* chd adsorbed on N/Ti-terminated TiN(100), chd: 1,3-cyclohexadiene: RPBE//rev-vdW-DF2 (remark: the same calculation in rev-vdW-DF2 missed its lab check) chemisorption or physisorption energy (negative if bound) 0.51 eV, energy of formation from CH$_4$(g) and H$_2$(g) 7.77 eV
* GeCl4 adsorbed on bare Ge(100), with buckled dimers (p(2×2)), coverage 0.78 per nm², intact: RPBE-D3//r2SCAN+rVV10 (remark: the same calculation in r2SCAN+rVV10 missed its lab check; at best metastable, as a reacted form is lower in r2SCAN+rVV10) E$_{slab}$+ads − E$_{slab}$ − E$_{ads}$,free -0.41 eV
* SiMe3(NMe2) adsorbed on bare monoclinic HfO2(001), non-dissociative adsorption, θ = 0.95 nm⁻²: r2SCAN+rVV10 (remark: not checked against measurements; the surface is metastable, as it has a lower form; a bond of the surface opens) E$_{slab}$+ads − E$_{slab}$ − E$_{ads}$,free -1.58 eV
* SiH$_4$ adsorbed on the Si/Ti termination of Ti$_5$Si$_3$(0001): r2SCAN+rVV10//rev-vdW-DF2 (remark: the same calculation in rev-vdW-DF2 missed its lab check; run without spin, with rev-vdW-DF2's change with spin added; the program warned about an electronic state) chemisorption or physisorption energy (negative if bound) -2.57 eV
* NbCl5 adsorbed on Si-terminated NbSi2(10-12): r2SCAN+rVV10//rev-vdW-DF2 (remark: the same calculation in rev-vdW-DF2 missed its lab check) chemisorption or physisorption energy (negative if bound) -2.65 eV, formation energy referenced to solid Nb and gas-phase HCl and H$_2$ -6.39 eV
* HNMe2 adsorbed on fluorinated bixbyite In2O3(111), with 3.4 bridging F per nm², non-dissociative adsorption, θ = 0.56 nm⁻²: HSE06-D3//r2SCAN+rVV10 (remark: not checked against measurements) E$_{slab}$+ads − E$_{slab}$ − E$_{ads}$,free -1.57 eV
* H$_2$O/a-SiO$_2$ with 4.1 surface OH groups per nm², non-dissociative adsorption, θ = 0.69 nm⁻²: ωB97M-V//r2SCAN+rVV10 (remark: the same calculation in r2SCAN+rVV10 missed its lab check; one small patch, and a learned potential made the glass; the surface is metastable, as it has a lower form) E$_{slab}$+ads − E$_{slab}$ − E$_{ads}$,free -0.71 eV
* BF3 adsorbed on bare amorphous InGaZnO4, coverage 0.86 per nm², intact: r2SCAN+rVV10 (remark: not checked against measurements; one small patch, and a learned potential made the glass) E$_{slab}$+ads − E$_{slab}$ − E$_{ads}$,free -1.90 eV
* SiF$_4$ adsorbed on the Co/Si termination of CoSi$_2$(110): RPBE//rev-vdW-DF2 (remark: the same calculation in rev-vdW-DF2 missed its lab check) chemisorption or physisorption energy (negative if bound) 0.07 eV, E$_{form}$ (ref. HF(g), SiH$_4$(g), H$_2$(g)) -4.56 eV
* MoO2Cl adsorbed on Mo/Si-terminated tetragonal MoSi2(110): RPBE//rev-vdW-DF2 (remark: the same calculation in rev-vdW-DF2 missed its lab check) chemisorption or physisorption energy (negative if bound) -2.99 eV, ΔE$_{form}$ (ref. Mo(s), HCl(g), H$_2$O(g), H$_2$(g)) -1.69 eV
* Ni(111) with adsorbed AlHCl$_2$: r2SCAN+rVV10//rev-vdW-DF2 (remark: the same calculation in rev-vdW-DF2 missed its lab check; some starts fell apart, so it may be short-lived) chemisorption or physisorption energy (negative if bound) -2.13 eV, formation energy referenced to solid Al and gas-phase HCl and H$_2$ -3.81 eV
* acetic acid adsorbed on bare cubic TaN(100), distorted, non-dissociative adsorption, θ = 0.65 nm⁻²: rev-vdW-DF2 (remark: the same calculation in r2SCAN+rVV10 missed its lab check; the thin slab distorts; the surface is metastable, as it has a lower form; at best metastable, as a reacted form is lower in r2SCAN+rVV10) E$_{slab}$+ads − E$_{slab}$ − E$_{ads}$,free -1.68 eV
* Ru(acac)3 adsorbed on O-precovered Ru(0001) (5.0 O/nm²), 1.59 nm² cell, acac: acetylacetonate: r2SCAN+rVV10//rev-vdW-DF2 (remark: the same calculation in rev-vdW-DF2 missed its lab check on clean surfaces) chemisorption or physisorption energy (negative if bound) -3.40 eV, adsorption energy penalty vs. the clean surface (positive = weaker binding) 0.40 eV
* HCl on amorphous Al$_2$O$_3$ (7.2 F per nm²), non-dissociative adsorption, θ = 0.90 nm⁻²: RPA+rSE@PBEsol//r2SCAN+rVV10 (remark: not checked against measurements; one small patch, and a learned potential made the glass; the surface is metastable, as it has a lower form; a bond of the surface opens) E$_{slab}$+ads − E$_{slab}$ − E$_{ads}$,free -0.59 eV
* EtCpH adsorbed on Ni/Si-terminated NiSi(111), EtCpH: 1-ethylcyclopentadiene: rev-vdW-DF2 (remark: this method missed its lab check) chemisorption or physisorption energy (negative if bound) -2.06 eV, energy of formation from CH$_4$(g) and H$_2$(g) 5.04 eV
* AlCl3 adsorbed on H-terminated Si(100)-(2×1) with one H per dimer atom, coverage 0.85 per nm², intact: RPA@PBEsol//r2SCAN+rVV10 (remark: not checked against measurements; counts from the monomer, though the vapour can be largely dimers) E$_{slab}$+ads − E$_{slab}$ − E$_{ads}$,free -0.61 eV
* one more PF$_3$ adsorbate on a Rh(111) slab preloaded with 3.0 PF$_3$ per nm², 1.01 nm² of surface per periodic cell: r2SCAN+rVV10//rev-vdW-DF2 (remark: the same calculation in rev-vdW-DF2 missed its lab check on clean surfaces; the slab's lower magnetic state isn't used) chemisorption or physisorption energy (negative if bound) -2.38 eV, adsorption energy penalty vs. the clean surface (positive = weaker binding) -0.11 eV
* Ir(111) with adsorbed CH$_2$CO: r2SCAN+rVV10//rev-vdW-DF2 (remark: the same calculation in rev-vdW-DF2 missed its lab check) chemisorption or physisorption energy (negative if bound) -2.18 eV, E$_{form}$ (ref. CH$_4$(g), H$_2$O(g), H$_2$(g)) 2.11 eV
* Zr(NEtMe)4 adsorbed on 4H-SiC(0001), with one OH on each top Si atom, non-dissociative adsorption, θ = 0.56 nm⁻²: RPBE-D3//r2SCAN+rVV10 (remark: not checked against measurements; an idealized termination) E$_{slab}$+ads − E$_{slab}$ − E$_{ads}$,free -0.75 eV
* CHF$_3$ adsorbed on unsupported graphene, non-dissociative adsorption, θ = 0.77 nm⁻²: rev-vdW-DF2//r2SCAN+rVV10 (remark: not checked against measurements) E$_{slab}$+ads − E$_{slab}$ − E$_{ads}$,free -0.18 eV
* BCl3 adsorbed on a free monolayer of MoS2, coverage 0.72 per nm², intact: RPA@PBEsol//r2SCAN+rVV10 (remark: not checked against measurements) E$_{slab}$+ads − E$_{slab}$ − E$_{ads}$,free -0.31 eV
* AlCl3 adsorbed on hydroxylated m-ZrO2(001), 7.5 bridging OH nm⁻², coverage 0.93 per nm², intact: HSE06-D3//r2SCAN+rVV10 (remark: not checked against measurements; counts from the monomer, though the vapour can be largely dimers) E$_{slab}$+ads − E$_{slab}$ − E$_{ads}$,free -3.01 eV
* H2Se adsorbed on bare W(110), coverage 0.88 per nm², intact: vdW-DF2 (remark: the same calculation in r2SCAN+rVV10 missed its lab check; at best metastable, as a reacted form is lower in r2SCAN+rVV10) E$_{slab}$+ads − E$_{slab}$ − E$_{ads}$,free -0.59 eV
* Cu(hfac)(cod) adsorbed on Cu(111), cod: 1,5-cyclooctadiene, hfac: hexafluoroacetylacetonate: rev-vdW-DF2 (remark: this method missed its lab check; some starts fell apart, so it may be short-lived) chemisorption or physisorption energy (negative if bound) -1.03 eV, E$_{form}$ (ref. Cu(s), CH$_4$(g), H$_2$O(g), HF(g), H$_2$(g)) 16.92 eV